Computed values

Compound  Space group  Case  Theory  Remark  Result
InN<sub>6</sub>Sc<sub>5</sub>  #10  Sn<sub>Sc</sub> (site 3 of 3), 1 of 10 replaced  PET-OMat-S (machine-learned potential)  -  substitution energy E<sub>sub</sub> 5.17 eV
Ag<sub>8</sub>In<sub>2</sub>Sn  #12  (100)-oriented surface, 14.3 Å thick film  hybrid DFT (HSE06)  doubtful: it includes the strain energy of another functional's geometry  specific surface energy 0.87 J/m2
PtSi<sub>2</sub>Y<sub>3</sub>Zn<sub>3</sub>  #189  (10-10)-oriented surface, 17.6 Å thick film  DFT (PBEsol)  -  workfunction 3.06 eV
Ir3Rh5  P4/mmm  (110) surface, 7.6 Å film  hybrid DFT (HSE06)  doubtful: it includes the strain energy of another functional's geometry  specific surface energy 3.08 J/m2
Al<sub>3</sub>HfNiRh<sub>2</sub>Zr<sub>2</sub>  #8  neutral Vac<sub>Al</sub> (site 1 of 2), periodic cell with 27 atoms  optB88-vdW  -  DOS within ~0.4 eV of E<sub>F</sub> 0.574 states/eV per atom
GeSi<sub>2</sub>  #141  (101)-oriented surface, hydrogen-terminated film, 15.2 Å thick  hybrid DFT (HSE06)  -  ionization potential 4.86 eV
CdGeO3 perovskite  Pnma  (001) surface, 10.5 Å film  r2SCAN+D3(BJ)-ATM  -  CBM depth below vacuum 5.22 eV
YScIr  Pnma  (001) surface, 8.6 Å film  r2SCAN+rVV10  -  workfunction 3.11 eV
Ge<sub>3</sub>O<sub>12</sub>SiZn<sub>4</sub>  #8  -  MACE-MPA-0 (machine-learned potential)  doubtful: it relaxed to a cell whose proportions differ from the given one's by over 8%  highest Gamma-point phonon wavenumber of the calculated cell 960.5 1/cm; mixing energy relative to ZnSiO<sub>3</sub> and ZnGeO<sub>3</sub> in the Ibam structure 3.929 meV atom⁻¹
Ga<sub>2</sub>In<sub>3</sub>Mg<sub>4</sub>  #12  -  MS-B86bl  -  DOS within ~0.2 eV of E<sub>F</sub> 0.408 states/eV per atom
Ga<sub>4</sub>MnRu<sub>5</sub>  #123  (110)-oriented surface, 8.4 Å thick film  DFT (r2SCAN)  doubtful  net spin moment 0.36 Bohr magnetons per atom
Ge<sub>4</sub>IrRh  #141  (110)-oriented surface, 4.2 Å thick film  DFT (r2SCAN)  -  specific surface energy 1.01 J/m2
Ag<sub>3</sub>LaY<sub>2</sub>  #123  -  rSCAN  -  DOS within ~0.4 eV of E<sub>F</sub> 0.814 states/eV per atom
Hg<sub>2</sub>MgTe<sub>4</sub>Zn  #160  (11-20)-oriented surface, 6.8 Å thick film  hybrid DFT (HSE06)  -  computed minimum direct energy gap 1.978 eV
Ga<sub>2</sub>OSc<sub>6</sub>  #225  neutral N<sub>i</sub>, periodic cell with 36 atoms  r2SCAN+SOC  -  DOS within ~0.4 eV of E<sub>F</sub> 0.866 states/eV per atom
Cd<sub>2</sub>HgMgTe<sub>4</sub>  #156  -  DFT (PBEsol)  -  volume per atom 34.1 A^3/atom
infinite-layer SrCuO2  P4/mmm  Ag substituting for Cu, 1 in 8  hybrid DFT (HSE06)  doubtful: it includes the strain energy of another functional's geometry  substitution energy E<sub>sub</sub> 1.12 eV
Pt<sub>3</sub>RhV<sub>2</sub>  #25  (110)-oriented surface, 6.6 Å thick film  hybrid DFT (HSE06)  -  workfunction 5.11 eV
scheelite-type zirconium(IV) silicate  -  Au<sub>Zr</sub>, 1 of 8 replaced  DFT (r2SCAN)  -  substitution energy E<sub>sub</sub> 14.50 eV
Cr<sub>2</sub>V<sub>3</sub>W<sub>6</sub>  -  slab cut parallel to the (110) plane, approximately 8 Å thick, indexed in the ordered unit cell, with Fe on the outermost Cr sites  DFT (r2SCAN)  doubtful  workfunction 4.61 eV
HgP<sub>2</sub>  #33  (100)-oriented surface, 19.6 Å thick film  SevenNet-l3i5 (machine-learned potential)  -  specific surface energy 0.17 J/m2
CaO<sub>8</sub>V<sub>3</sub>  #12  -  PET-OMat-S (machine-learned potential)  -  bulk modulus B<sub>0</sub> 60 GPa
Nb<sub>2</sub>S<sub>11</sub>SeTa<sub>2</sub>  #6  -  r2SCAN+D3(BJ)  -  formation energy per atom -1.01 eV atom⁻¹
Mg8AuAl2  Immm  -  BEEF-vdW  -  DOS within ~0.4 eV of E<sub>F</sub> 0.351 states/eV per atom
Ca4PAsBr2  P2/m  Cl dopant on a Br site (ClBr) (site 2 of 2), on 1 of 8 sublattice sites  DD-RSH-CAM  -  computed largest energy gap near the Fermi level 2.600 eV; computed gap between the highest occupied and lowest unoccupied levels 2.600 eV
chalcopyrite silver gallium diselenide  #122  Au<sub>Ga</sub>, 1 of 8 replaced  DFT (PBEsol)  -  computed gap between the highest occupied and lowest unoccupied levels 0.000 eV
Hf<sub>2</sub>S<sub>4</sub>Se<sub>2</sub>V  #12  -  r2SCAN+D3(BJ)  -  computed bandgap energy 0.00 eV
CoHO<sub>2</sub>  #166  (11-20)-oriented surface, 11.4 Å thick film  r2SCAN+rVV10  -  CBM depth below vacuum 4.98 eV
AuSb2F12  P-1  neutral F vacancy (site 3 of 6), 30-atom cell, from the pure elements  r2SCAN+D3(BJ)  doubtful: a missing or small moment may come from starting with too little spin, or none  formation energy E<sub>f</sub> 2.72 eV
Cu2Sb-type manganese aluminum germanide  -  Hg<sub>Al</sub>, 1 of 8 replaced  HISS  -  DOS within ~0.4 eV of E<sub>F</sub> 0.253 states/eV per atom; spin polarisation in the vicinity of the Fermi level -2.20 %; net spin magnetization integrated over the cell 32.37 Bohr magnetons; largest atomic spin magnetic moment 4.291 Bohr magnetons
Ca2Li8As3P  Pm  -  DFT-LDA  doubtful: it includes the strain energy of another functional's geometry  mixing energy relative to CaLi<sub>4</sub>P<sub>2</sub> and CaLi<sub>4</sub>As<sub>2</sub> in the R-3m structure 1.514 meV atom⁻¹
Ni<sub>3</sub>TiZn<sub>2</sub>  #164  (10-10)-oriented surface, 3.5 Å thick film  hybrid DFT (HSE06)  -  computed bandgap energy 0.00 eV